r²SCAN predicts that monoclinic ordered ZnSn0.5Ge0.5O3 (C2/m, #12) (remark: doubtful) has a directionally averaged hole effective mass (harmonic mean) of 1.448 mₑ. PBEsol gives hexagonal Fe2Mo (P6_3/mmc, #194) (remark: doubtful) a D(E) averaged from about 0.4 eV below to about 0.4 eV above EF of 1.229 states/eV per atom, a spin polarization P close to the Fermi level of 9.10 % and a largest local spin magnetic moment μ_spin of 1.018 Bohr magnetons. PBEsol gives monoclinic CoCuAl5 (Cm, #8) a cell volume per atom of 14 Å3/atom. PBEsol predicts that fluorite-type lutetium dihydride (under biaxial strain of +1.5% in the (110) plane) has a lowest Γ-point phonon frequency excluding acoustic modes (imaginary reported as negative) of 946.5 cm⁻¹. PBE+D3(BJ) gives rhombohedral LiAsNF (R3m, #160) a low-frequency dielectric constant of 10. PBE predicts that Cr3Co3B (Fd-3m) has a formation enthalpy of 0.1 eV atom⁻¹. HSE06@PBE gives zinc(II) oxide (ZnO) (under biaxial strain of +0.75% in the (0001) plane) a computed lowest direct band-gap energy E_dir of 2.445 eV. Experiment gives unstrained ZnO (P63mc) a band gap of 3.2 eV (300 K). HSE06 gives tetragonal Ba2PbTiO6 (P4/mmm, #123) (8 GPa) a computed VBM–CBM gap of 2.2 eV. PBE predicts that orthorhombic W3GeSi5 (Imm2, #44) (under biaxial strain of +1.6% in the (001) plane) has a longest Ge bond length in the first coordination shell of 2.722 angstrom and an εzz (z normal to the (001) plane) of -0.529 %. PBEsol gives a 2D sheet of arsenic(III) telluride (As2Te3) (-1.5% uniaxial strain along the shortest lattice vector) an in-plane lateral strain of 0.846 %. SevenNet-0 (machine-learned potential) gives cubic MnSn3Te4 (Pm-3m, #221) (remark: not the ground state) an arithmetic mean of the Voigt and Reuss shear moduli of 14.78 GPa, an aggregate Young's modulus Y (VRH) of 37.76 GPa, an elastic modulus C11 of 85.69 GPa, an elastic modulus C12 of -0.47 GPa, an elastic modulus C44 of 5.79 GPa and a Poisson's ratio (Hill) of 0.277. HSE06@PBE predicts that GeSiC2 (P3m1) (on the lattice of SnSiC2) has a computed VBM–CBM gap of 2.5 eV. LDA predicts that monoclinic MoNbCN (Pm, #6) has a cell volume per atom of 10 Å3/atom. CHGNet 0.3.0 (machine-learned potential) gives trigonal ordered Sn0.25Si0.75 (P3m1, #156) (using the GeSi3 cell parameters) (remark: without LO-TO splitting) a top zone-centre optical mode of 445 cm⁻¹. PBE+U gives trigonal Mn2Co2Ta2O9 (P-3c1, #165) a largest local spin magnetic moment μ_spin of 4.610 Bohr magnetons. LDA predicts that MnPdTe2 (P-3m1) (-0.5% uniaxial strain along [0001]) has a total magnetic moment per atom of 0.9 μB per atom.